Simulation summary

crystal	symmetry	system	method	remark	result	experiment
ScZrN$_2$(1 1 0) slab	#123	11.3 Å thick	r2SCAN	-	specific surface energy 1.58 J/m²	-
Ta10Nb2Ru3	Cm	-	r2SCAN	-	ΔH$_f$ -0.24 eV atom⁻¹	-
ScAgSn(11-20) slab	#187	4.7 Å thick	vdW-DF	-	workfunction 3.95 eV	-
La$_2$OS$_2$	#36	-	HISS+SOC	-	calculated minimum direct band gap 3.592 eV	-
Hf$_3$Nb$_2$Mo$_3$C$_4$	#156	Re$_\text{Mo}$ (site 2 of 3), on 1 of 12 sublattice sites	PBEsol	-	electronic DOS in a window of about ±0.4 eV centered on the Fermi energy 0.686 states/eV per atom	-
LaNi$_2$Ga	#194	-	PBEsol	-	minimum optical phonon frequency ω$_{min}$ at the Γ point (imaginary modes negative) 49.11 cm-1	-
TiAu$_3$Zn$_3$	#148	-	HSE06	doubtful: it includes the strain energy of another functional's geometry	ΔH$_f$ -0.23 eV atom⁻¹	-
wurtzite BP	-	Li$_\text{B}$, on 1 of 24 sublattice sites	HSE06	-	calculated maximum gap around the Fermi energy 1.302 eV; calculated E$_{gap}$ (HOMO-LUMO) 0.000 eV	undoped BP (phase not stated): band gap 2.1 eV (indirect, approximate)
Hf6Ir5Rh	P-1	neutral Ir-on-Hf antisite (site 1 of 3), 24-atom cell, from the pure elements	LDA	doubtful: it includes the strain energy of another functional's geometry	energy of formation 3.29 eV	-
Be$_2$CuGaSe$_4$	#121	Co$_\text{Cu}$, on 1 of 4 sublattice sites	DD-r2SCANH	doubtful	calculated maximum gap around the Fermi energy 0.921 eV; calculated E$_{gap}$ (HOMO-LUMO) 0.893 eV	-
Pd2Si	P-62m	Al substituting for Pd (11-fold site), 8.33% Al	r2SCAN	-	lattice parameter along the a axis 6.792 Å; c 3.212 Å; ⟨d$_{NN}$⟩ (dopant site, 11-fold coordination) 2.716 Å; relative change in mean atomic volume 0.252 %	-
YHOSe	P21/m	(110) surface, 12.5 Å film	PBEsol	-	ionisation energy 3.76 eV	-